Simulation summary

amorphous SiO₂ surface bearing 4.1 OH groups per nm², MoCl5 adsorbed on a full inhibitor layer of butyl(dimethylamino)dimethylsilane (bound by SiMe2(nBu)(NMe2) + H* → SiC6H15* + C2H7N; 2.1 per nm²), supercell area 1.45 nm², p_gas = 10 Pa | transition-state theory on optB88-vdW//r2SCAN+rVV10 (remark: not checked against measurements; one patch of a glass that a learned potential made; the slab has a lower form; with estimated vibrations) | base-10 logarithm of the equilibrium fractional coverage of the intact adsorbate at 400 °C, without reactions -7.0
missing O atom with H added, near the boundary of amorphous Al₂O₃ on amorphous InGaZnO₄, in the amorphous InGaZnO₄, 6.6 Å away from interface 2 | HSE06 (remark: one site in one model; the passivant doesn't stay bonded at the defect) | spin-only total magnetic moment of the supercell, charge state +1 0.00 μ_B | d(H–O), shortest bond of the H atom, q = +1 0.976 angstrom | atomic charge of H in the intrinsic atomic orbital basis, charge state +1 0.39 e